Simulation summary

## Zr2Ni2Sb, (100) film, about 10 Å thick (on the ordered crystal's own axes), with Au for the outermost Ni
hybrid DFT (HSE06) results
computed band gap: 0.00 eV